Computed values

CeMn₃Cr₄O₁₂ (cerium manganese chromium oxide) [Im-3, cubic]; r2SCAN+U; maximum atomic magnetic moment μ_max: 3.44 μB; magnetization: 1.32 T; lowest energy among non-FM spin configurations, referenced to FM: -10 meV per magnetic atom
cubic Cs₃Sb; r2SCAN+rVV10; average volume per atom: 46.8 Å^3/atom
SiO2 [I222]; PBE; net magnetization: 0.00 Bohr magnetons per atom
Mn₂PrSb₃O₁₂ [P3, trigonal]; r2SCAN+U (remark: 4f moments left out; the magnetic order is undecided); maximum atomic magnetic moment μ_max: 4.24 μB; magnetization: 0.41 T; lowest energy among non-FM spin configurations, referenced to FM: 0.0 meV per magnetic atom
HT-CuCN [R3m]; r2SCAN; net magnetization: 0.00 Bohr magnetons per atom
Ca₂Fe₂O₅ (calcium iron oxide) [C2, monoclinic]; r2SCAN+U; theoretical smallest direct band-gap energy E_g,dir: 3.15 eV
BaAgCuO₄ (barium silver copper oxide) [Amm2, orthorhombic]; r2SCAN+rVV10; theoretical band gap: 1.00 eV
TlInTe2 [I-42d]; HSE06; theoretical smallest direct band-gap energy E_g,dir: 2.26 eV